First-principles data

r2SCAN run on CaBi2F8 (I4/mmm), (101) surface, 10.0 Å film finished: calculated band gap = 4.81 eV